compound	method	result
ScS(100)/V3B4(001) stack	r²SCAN+rVV10	work of interfacial separation 2.44 J m-2; shortest distance across the interface 2.34 Å; ΔΦ (ScS relative to V3B4) -1.41 eV
BaF2(111)/cubic CdS(111)A stack, fit 2	r²SCAN+rVV10	work of interfacial separation 0.609 J m-2; shortest distance across the interface 2.37 Å; interface dipole potential -0.358 eV